With r2SCAN, we obtain for TiSi2N4 (R-3m, no. 166) an incompressibility of 101 GPa.